DFT results

CGeSi$_{3}$ in C2/m; r²SCAN; ρ: 3.426 g cm⁻³; average nearest-neighbor distance: 2.059 Å; unit-cell parameter a: 11.81 Å; cell parameter along the b axis: 3.544 Å; unit-cell parameter c: 8.935 Å; ∠(a, c) of the conventional cell: 118.8 °
ordered SnS$_{0.2}$Te$_{0.8}$ in Imm2, +3% biaxial strain in the (100) plane, other dimensions held; PET-MAD-S 1.6 (machine-learned potential); strain energy per atom: 14.38 meV/atom; mean in-plane stress (negative in compression): 1.984 GPa
LiCuAg$_{2}$Cl$_{4}$ (lithium copper silver chloride) in Pmm2; PBEsol; energy difference ΔE with respect to the I$\bar{4}$2m ordered configuration: 0.505 meV/atom
WV$_{3}$O$_{8}$ (tungsten vanadium oxide) in Immm; PBEsol; ΔE$_{f}$: -2.38 eV per atom
BaSr$_{2}$RuSb$_{2}$O$_{6}$ in P3m1; OFR2; DOS within ~0.4 eV of E$_{F}$: 0.335 states/eV per atom
Cd$_{2}$Hg$_{3}$S$_{2}$Se$_{3}$ in Cm, -1.2% biaxial strain in the (100) plane; PBEsol; atomic volume: 27.0 Å^3/atom
orthorhombic Li2ZnGeS4 in Ama2, no. 40; evGW@r2SCAN; theoretical band-gap energy: 4.81 eV [observed: Li2ZnGeS4 (α, orthorhombic): band gap = 4.07 eV]
α-cristobalite SiO2 in P41212; PBEsol; ε(0): 4.0 [observed: static permittivity = 3.81 (cristobalite, ceramic, microwave frequency)]